Calculated properties

B2 NiAl [Pm-3m], -3% biaxial strain in the (110) plane by PBE => density 6.130 g/cm³, mean distance to the nearest neighbour 2.431 Å, shortest distance from Al to its first shell of neighbours 2.431 Å, longest distance from Al to its first shell of neighbours 2.512 Å, strain normal to the (110) plane 1.818 % [experiment: unstrained NiAl (Pm-3m): density 5.86 g/cm³]